First-principles data

According to r2SCAN+U, PdVF6 (P-1) (at 600 K) has an intragranular κ_lat along the a axis (grain size 100 nm) of 2.1 W/(m·K), an intragranular κ_lat along the b axis (grain size 100 nm) of 2.1 W/(m·K) and a grain-interior phonon thermal conductivity parallel to c at 100 nm grain size of 2.5 W/(m·K).
According to DFT (r2SCAN), InAlRuO6 (P-31c) (at 300 K) (remark: metallic, and in good metals electrons carry most of the heat; the lattice part leaves out scattering by electrons, so may be too high) has an intragranular κ_lat along the a axis (grain size 100 nm) of 6.3 W/(m·K), an intragranular κ_lat along the b axis (grain size 100 nm) of 6.3 W/(m·K) and a grain-interior phonon thermal conductivity parallel to c at 100 nm grain size of 5.2 W/(m·K).
According to r2SCAN+U, hexagonal BaSrMn2O6 (P6_3/mmc, hexagonal) (at 300 K) has an intragranular κ_lat along the a axis (grain size 100 nm) of 3.5 W/(m·K), an intragranular κ_lat along the b axis (grain size 100 nm) of 3.5 W/(m·K) and a grain-interior phonon thermal conductivity parallel to c at 100 nm grain size of 4.3 W/(m·K).
At the DFT (r2SCAN) level, orthorhombic MgHfN2 (Pnma, orthorhombic) (at 600 K) shows an intragranular κ_lat along the a axis (grain size 100 nm) of 4.5 W/(m·K), an intragranular κ_lat along the b axis (grain size 100 nm) of 9.3 W/(m·K) and a grain-interior phonon thermal conductivity parallel to c at 100 nm grain size of 3.3 W/(m·K).
At the r2SCAN+rVV10 level, SbSBr (Pnma) (at 300 K) shows an intragranular κ_lat along the a axis (grain size 100 nm) of 0.43 W/(m·K), an intragranular κ_lat along the b axis (grain size 100 nm) of 2.5 W/(m·K) and a grain-interior phonon thermal conductivity parallel to c at 100 nm grain size of 0.51 W/(m·K).
According to DFT (r2SCAN), monoclinic CoCr2Se3S (Cm, monoclinic) (at 300 K) has an intragranular κ_lat along the a axis (grain size 100 nm) of 1.9 W/(m·K), an intragranular κ_lat along the b axis (grain size 100 nm) of 3.5 W/(m·K) and a grain-interior phonon thermal conductivity parallel to c at 100 nm grain size of 2.7 W/(m·K).
At the DFT (r2SCAN) level, monoclinic AgScP2O7 (P2_1/c, monoclinic) (at 300 K) shows an intragranular κ_lat along the a axis (grain size 100 nm) of 0.97 W/(m·K), an intragranular κ_lat along the b axis (grain size 100 nm) of 0.92 W/(m·K) and a grain-interior phonon thermal conductivity parallel to c at 100 nm grain size of 1.2 W/(m·K).
At the DFT (r2SCAN) level, CuPSe (Pnma) (at 300 K) (remark: metallic, and in good metals electrons carry most of the heat; the lattice part leaves out scattering by electrons, so may be too high) shows an intragranular κ_lat along the a axis (grain size 100 nm) of 3.6 W/(m·K), an intragranular κ_lat along the b axis (grain size 100 nm) of 4.8 W/(m·K) and a grain-interior phonon thermal conductivity parallel to c at 100 nm grain size of 3.5 W/(m·K).
At the DFT (r2SCAN) level, rhombohedral SmZnPO (R-3m, rhombohedral) (at 600 K) shows an intragranular κ_lat along the a axis (grain size 100 nm) of 3.5 W/(m·K), an intragranular κ_lat along the b axis (grain size 100 nm) of 3.5 W/(m·K) and a grain-interior phonon thermal conductivity parallel to c at 100 nm grain size of 1.7 W/(m·K).
At the DFT (r2SCAN) level, hexagonal BaAs2O6 (P6_3/mcm, hexagonal) (at 300 K) shows an intragranular κ_lat along the a axis (grain size 100 nm) of 11 W/(m·K), an intragranular κ_lat along the b axis (grain size 100 nm) of 11 W/(m·K) and a grain-interior phonon thermal conductivity parallel to c at 100 nm grain size of 3.9 W/(m·K).
At the r2SCAN+rVV10 level, monoclinic BaAsS3 (P2_1/c, monoclinic) (at 300 K) shows an intragranular κ_lat along the a axis (grain size 100 nm) of 0.75 W/(m·K), an intragranular κ_lat along the b axis (grain size 100 nm) of 0.78 W/(m·K) and a grain-interior phonon thermal conductivity parallel to c at 100 nm grain size of 1.1 W/(m·K).
According to r2SCAN+U, SrZnMn(PO4)2 (P-1) (at 300 K) has an intragranular κ_lat along the a axis (grain size 100 nm) of 1.9 W/(m·K), an intragranular κ_lat along the b axis (grain size 100 nm) of 1.7 W/(m·K) and a grain-interior phonon thermal conductivity parallel to c at 100 nm grain size of 1.7 W/(m·K).
According to DFT (r2SCAN), triclinic Y4Zr3O12 (P1, triclinic) (at 600 K) has an intragranular κ_lat along the a axis (grain size 100 nm) of 1.9 W/(m·K), an intragranular κ_lat along the b axis (grain size 100 nm) of 1.7 W/(m·K) and a grain-interior phonon thermal conductivity parallel to c at 100 nm grain size of 1.7 W/(m·K).
According to DFT (r2SCAN), trigonal InAl2F9 (P321, trigonal) (at 600 K) has an intragranular κ_lat along the a axis (grain size 100 nm) of 1.9 W/(m·K), an intragranular κ_lat along the b axis (grain size 100 nm) of 1.9 W/(m·K) and a grain-interior phonon thermal conductivity parallel to c at 100 nm grain size of 2.5 W/(m·K).
According to r2SCAN+rVV10, CrSeS (P63mc) (at 600 K) has an intragranular κ_lat along the a axis (grain size 100 nm) of 13 W/(m·K), an intragranular κ_lat along the b axis (grain size 100 nm) of 13 W/(m·K) and a grain-interior phonon thermal conductivity parallel to c at 100 nm grain size of 0.65 W/(m·K).
At the r2SCAN+U level, rhombohedral BiFeIn2O6 (R3, rhombohedral) (at 300 K) shows an intragranular κ_lat along the a axis (grain size 100 nm) of 2.7 W/(m·K), an intragranular κ_lat along the b axis (grain size 100 nm) of 2.7 W/(m·K) and a grain-interior phonon thermal conductivity parallel to c at 100 nm grain size of 2.5 W/(m·K).
At the DFT (r2SCAN) level, orthorhombic Li2B2S5 (Cmcm, orthorhombic) (at 300 K) shows an intragranular κ_lat along the a axis (grain size 100 nm) of 1.9 W/(m·K), an intragranular κ_lat along the b axis (grain size 100 nm) of 1.4 W/(m·K) and a grain-interior phonon thermal conductivity parallel to c at 100 nm grain size of 2.1 W/(m·K).
According to DFT (r2SCAN), orthorhombic Ca3In2P4 (Pnnm, orthorhombic) (at 600 K) has an intragranular κ_lat along the a axis (grain size 100 nm) of 0.59 W/(m·K), an intragranular κ_lat along the b axis (grain size 100 nm) of 0.64 W/(m·K) and a grain-interior phonon thermal conductivity parallel to c at 100 nm grain size of 1.1 W/(m·K).
According to DFT (r2SCAN), monoclinic Ba3Al2N4 (C2/c, monoclinic) (at 600 K) has an intragranular κ_lat along the a axis (grain size 100 nm) of 0.92 W/(m·K), an intragranular κ_lat along the b axis (grain size 100 nm) of 1.5 W/(m·K) and a grain-interior phonon thermal conductivity parallel to c at 100 nm grain size of 1.5 W/(m·K).
At the DFT (r2SCAN) level, monoclinic Cd2P3Cl (C2/c, monoclinic) (at 300 K) shows an intragranular κ_lat along the a axis (grain size 100 nm) of 1.4 W/(m·K), an intragranular κ_lat along the b axis (grain size 100 nm) of 0.96 W/(m·K) and a grain-interior phonon thermal conductivity parallel to c at 100 nm grain size of 1.6 W/(m·K).
At the DFT (r2SCAN) level, trigonal SrPtSbO6 (P312, trigonal) (at 600 K) (remark: metallic, and in good metals electrons carry most of the heat; the lattice part leaves out scattering by electrons, so may be too high) shows an intragranular κ_lat along the a axis (grain size 100 nm) of 2.7 W/(m·K), an intragranular κ_lat along the b axis (grain size 100 nm) of 2.7 W/(m·K) and a grain-interior phonon thermal conductivity parallel to c at 100 nm grain size of 1.3 W/(m·K).
According to r2SCAN+rVV10, Ba3Al2As4 (Pnma) (at 600 K) has an intragranular κ_lat along the a axis (grain size 100 nm) of 0.50 W/(m·K), an intragranular κ_lat along the b axis (grain size 100 nm) of 0.66 W/(m·K) and a grain-interior phonon thermal conductivity parallel to c at 100 nm grain size of 0.55 W/(m·K).
At the r2SCAN+rVV10 level, monoclinic Ba5TeS4 (C2/m, monoclinic) (at 300 K) shows an intragranular κ_lat along the a axis (grain size 100 nm) of 1.7 W/(m·K), an intragranular κ_lat along the b axis (grain size 100 nm) of 2.0 W/(m·K) and a grain-interior phonon thermal conductivity parallel to c at 100 nm grain size of 1.8 W/(m·K).
At the r2SCAN+rVV10 level, ZnSnSbP (Cc) (at 300 K) shows an intragranular κ_lat along the a axis (grain size 100 nm) of 5.7 W/(m·K), an intragranular κ_lat along the b axis (grain size 100 nm) of 5.6 W/(m·K) and a grain-interior phonon thermal conductivity parallel to c at 100 nm grain size of 5.4 W/(m·K).
According to r2SCAN+rVV10, orthorhombic HfGeTe4 (Cmc2_1, orthorhombic) (at 300 K) has an intragranular κ_lat along the a axis (grain size 100 nm) of 4.2 W/(m·K), an intragranular κ_lat along the b axis (grain size 100 nm) of 0.43 W/(m·K) and a grain-interior phonon thermal conductivity parallel to c at 100 nm grain size of 1.4 W/(m·K).
According to r2SCAN+rVV10, tetragonal HgCdS2 (I-42d, tetragonal) (at 300 K) has an intragranular κ_lat along the a axis (grain size 100 nm) of 0.59 W/(m·K), an intragranular κ_lat along the b axis (grain size 100 nm) of 0.59 W/(m·K) and a grain-interior phonon thermal conductivity parallel to c at 100 nm grain size of 0.64 W/(m·K).
At the DFT (r2SCAN) level, monoclinic Cu2CdGeSe3S (Cm, monoclinic) (at 300 K) shows an intragranular κ_lat along the a axis (grain size 100 nm) of 1.9 W/(m·K), an intragranular κ_lat along the b axis (grain size 100 nm) of 1.8 W/(m·K) and a grain-interior phonon thermal conductivity parallel to c at 100 nm grain size of 1.7 W/(m·K).
At the r2SCAN+rVV10 level, monoclinic Ca5MgSe6 (C2/m, monoclinic) (at 300 K) shows an intragranular κ_lat along the a axis (grain size 100 nm) of 4.3 W/(m·K), an intragranular κ_lat along the b axis (grain size 100 nm) of 3.8 W/(m·K) and a grain-interior phonon thermal conductivity parallel to c at 100 nm grain size of 4.3 W/(m·K).
According to r2SCAN+U, monoclinic CoMn(PO4)2 (P2_1/m, monoclinic) (at 600 K) has an intragranular κ_lat along the a axis (grain size 100 nm) of 2.3 W/(m·K), an intragranular κ_lat along the b axis (grain size 100 nm) of 3.0 W/(m·K) and a grain-interior phonon thermal conductivity parallel to c at 100 nm grain size of 2.4 W/(m·K).
According to DFT (r2SCAN), tetragonal Zr5Ge4 (P4_12_12, tetragonal) (at 600 K) (remark: metallic, and in good metals electrons carry most of the heat; the lattice part leaves out scattering by electrons, so may be too high) has an intragranular κ_lat along the a axis (grain size 100 nm) of 2.1 W/(m·K), an intragranular κ_lat along the b axis (grain size 100 nm) of 2.1 W/(m·K) and a grain-interior phonon thermal conductivity parallel to c at 100 nm grain size of 1.8 W/(m·K).
According to DFT (r2SCAN), tetragonal Sr2TeF2 (I4/mmm, tetragonal) (at 300 K) has an intragranular κ_lat along the a axis (grain size 100 nm) of 3.5 W/(m·K), an intragranular κ_lat along the b axis (grain size 100 nm) of 3.5 W/(m·K) and a grain-interior phonon thermal conductivity parallel to c at 100 nm grain size of 1.9 W/(m·K).
According to r2SCAN+rVV10, tetragonal Cu2MnGaTe4 (I-42m, tetragonal) (at 300 K) (remark: metallic, and in good metals electrons carry most of the heat; the lattice part leaves out scattering by electrons, so may be too high) has an intragranular κ_lat along the a axis (grain size 100 nm) of 3.6 W/(m·K), an intragranular κ_lat along the b axis (grain size 100 nm) of 3.6 W/(m·K) and a grain-interior phonon thermal conductivity parallel to c at 100 nm grain size of 3.5 W/(m·K).